Computed values

| formula | symmetry | method | remark | formation energy referenced to the I-4 phases of Rb<sub>2</sub>HgGeSe<sub>4</sub> and Cs<sub>2</sub>HgGeSe<sub>4</sub> [meV per atom] |
|---|---|---|---|---|
| CsRbHgGeSe4 | I-4 | LDA | doubtful: the cell and its end members may not have kept one structure | 11.43 |